compound, space group, system, functional, average DOS within approximately ±0.2 eV of the Fermi level [states/eV per atom]
Tl2PBi, "I-42d, #122", +1.5% shear deformation between [001] and [110], HSE06, 0.043
La3PtGa5, P-62m, -, SCAN, 0.417